Within r²SCAN, MgGeSbAs in P1 is found to have a formation enthalpy of -0.17 eV per atom.
Within PET-OMat-S+D3(BJ) (machine-learned potential), Ca3N2 in P63/mmc, No. 194 is found to have a formation enthalpy of -0.88 eV per atom. As measured, Ca3N2 (Ia-3) has a formation enthalpy of -431 kJ/mol (298 K).
Within PET-OMat-S (machine-learned potential), Sn3AgCo3 in Cm, No. 8 is found to have a formation enthalpy of 0.10 eV per atom.
Within r²SCAN, Ge2MnReO6 in Fm-3m (remark: doubtful) is found to have a formation enthalpy of -1.13 eV per atom.
Within optPBE-vdW, V2PdSe6 in C2/m, No. 12 (remark: doubtful: it includes the strain energy of another functional's geometry) is found to have a formation enthalpy of -0.52 eV per atom.
antiperovskite Ca3SnO in Pm-3m was studied in HSE06, where its formation enthalpy equals -1.68 eV per atom.
Within PBEsol, CaO6Cl2 in C2/c is found to have a formation enthalpy of -0.84 eV per atom. In the lab, CaO6Cl2 (phase not stated) shows a formation enthalpy of -757 kJ/mol (single crystal, 298 K).
ordered Hf0.5Zr0.5Sb0.5As0.5 in P3m1, No. 156 was studied in PBEsol, where its formation enthalpy equals -0.95 eV per atom.
Ga4B3P7 in R3, No. 146 was studied in PBEsol, where its formation enthalpy equals -0.28 eV per atom.
Within rev-vdW-DF2, Ga2SnSi3O11 in P1 is found to have a formation enthalpy of -2.33 eV per atom.
Ni6PtMn2 in C2/m, No. 12 was studied in MS1 (remark: doubtful: it includes the strain energy of another functional's geometry), where its formation enthalpy equals -0.18 eV per atom.
Ca4P2HBr in R-3m, No. 166 was studied in r²SCAN, where its formation enthalpy equals -1.40 eV per atom.
Within PET-MAD-S 1.6 (machine-learned potential), Cu4MgSn in C2/m is found to have a formation enthalpy of 0.00 eV per atom.
Sc5Ag4Cd in P4/mmm was studied in HSE06, where its formation enthalpy equals -0.30 eV per atom.
GaV4Ge in P4/mmm, No. 123 was studied in r²SCAN, where its formation enthalpy equals -0.30 eV per atom.
Within r²SCAN, MoCu3RuNi3 in Amm2 is found to have a formation enthalpy of 0.19 eV per atom.
Within r²SCAN, Ag2SrGeO4 in I222, No. 23 is found to have a formation enthalpy of -1.58 eV per atom.
Within PBEsol, AuCu2Ag5 in P1, No. 1 is found to have a formation enthalpy of 0.03 eV per atom.
Ca2IrNi3P4 in P-4m2 was studied in PET-OMat-S (machine-learned potential), where its formation enthalpy equals -0.81 eV per atom.
Within MACE-MPA-0 (machine-learned potential), Cu2SrO2 in I41/amd, No. 141 is found to have a formation enthalpy of -1.48 eV per atom.
Within PBEsol, YVO3 in Pm-3m is found to have a formation enthalpy of -2.82 eV per atom.
Pd3YbB2 in P6/mmm, No. 191 was studied in r²SCAN (remark: doubtful: two programs disagree under PBEsol), where its formation enthalpy equals -0.50 eV per atom.
Within TPSS, Cr3W3C2N4 in P3m1, No. 156 (remark: doubtful: it includes the strain energy of another functional's geometry) is found to have a formation enthalpy of -0.02 eV per atom.
NiSi2P3 in Cm (Cm order) was studied in AM05, where its formation enthalpy equals -0.23 eV per atom.
Within PBEsol, In2AlCu3Rh6 in C2/m, No. 12 is found to have a formation enthalpy of -0.24 eV per atom.
Pb2AgAs3 in Cc, No. 9 was studied in PBEsol, where its formation enthalpy equals 0.18 eV per atom.
Within PBEsol, SrMn2F6 in P-31m is found to have a formation enthalpy of -2.81 eV per atom.
VPd2Au in R-3m was studied in RPA@r²SCAN, where its formation enthalpy equals -0.17 eV per atom.
B7N2P5 in I-4m2 was studied in PET-OMat-S (machine-learned potential), where its formation enthalpy equals -0.29 eV per atom.
Within r²SCAN, In5GaAs3Sb3 in Pmm2 is found to have a formation enthalpy of -0.29 eV per atom.
Within r²SCAN, SnInCuSe4 in Imma, No. 74 is found to have a formation enthalpy of -0.49 eV per atom.
Within HSE06+D3(BJ), C6H12CuN2O8 in P-1 is found to have a formation enthalpy of -0.59 eV per atom.